Simulation summary

r²SCAN ΔSCF on r²SCAN+rVV10 geometries gives a C atom (in C6H16NSi; bonded to 3 H and C; one of 4 alike) of reacted SiH3(NiPr2) (split into C6H16NSi (on Cu) and H (on Cu)) on uncovered (111) face of copper (surface coverage 1.14 nm⁻²) (remark: not checked against measurements; other products may be lower; the hole is probably overscreened in this small cell; a charge-transfer final state, so the main line may lie higher) a C 1s binding energy shift with respect to C bound to 3 H and another C in gaseous SiH3(NiPr2) (adsorbate-free surface's work function added) of -0.13 eV and a final-state contribution ΔE_final to the C 1s BE shift from C bonded to 3 H and C in gaseous SiH3(NiPr2) (vacuum-referenced by adding the adsorbate-free surface's work function) of -1.03 eV.

HSE06 ΔSCF on r²SCAN+rVV10 geometries predicts that a C atom (in C6H16NSi; bonded to 3 H and C; one of 4 alike) of reacted SiH3(NiPr2) (split into C6H16NSi (on O) and H (on Si)) on dehydrated a-SiO2 surface carrying free OH groups (1.4 per nm²) alongside strained, exposed Si atoms (surface coverage 0.69 nm⁻²) (remark: not checked against measurements; one small patch, and a learned potential made the glass; the surface is metastable, as it has a lower form; other products may be lower) has a C 1s XPS chemical shift referenced to the C atom bonded to C and 3 H in the free SiH3(NiPr2) molecule of -0.15 eV.

r²SCAN ΔSCF on HSE06 geometries predicts that a C atom (bonded to 4 Si at 1.82 to 2.01 Å; 1.8 Å from the defect's centre; 1.2 Å into the 4H-SiC from the interface at the Si face (0001) of 4H-SiC) at a Si dangling bond (backed by three C) (charge +1; 1.1 Å into the 4H-SiC from the interface at the Si face (0001) of 4H-SiC) in a stack of nitrided 4H-SiC/SiO2 stack with (0001) and (000-1) interfaces (remark: atoms' shifts narrowly missed their lab check; one small model of the interface) has a C 1s core-level shift relative to the mean binding energy inside defect-free 4H-SiC of 1.23 eV.

r²SCAN ΔSCF on r²SCAN+rVV10 geometries gives a C atom (bonded to H, 2 C and Ru; one of 7 alike) of intact adsorbed Ru(EtCp)2 on Ir(111)-(2×2) with 0.25 ML of O in fcc sites (surface coverage 0.98 nm⁻²) (remark: not checked against measurements; partly dissociated, with a bond stretched by over 18%; the hole is probably overscreened in this small cell) a C 1s XPS chemical shift vs. C bonded to H, 2 C and Ru in the free Ru(EtCp)2 molecule (non-hydrogen neighbours at 1.43, 1.43 and 2.18 Å), after addition of the work function of the adsorbate-free surface of 0.85 eV and a final-state (screening) part of the C 1s shift (relative to C bonded to H, 2 C and Ru in gaseous Ru(EtCp)2, 1.43, 1.43 and 2.18 Å from its heavy neighbours, after adding the adsorbate-free surface's work function) of -1.37 eV.